With DFT-LDA, we obtain for In4Au4TeSe7 in Pm (remark: doubtful: it includes the strain energy of another functional's geometry) an energy of mixing from AuInTe2 and AuInSe2 in the I-42m structure of 3.045 meV/atom.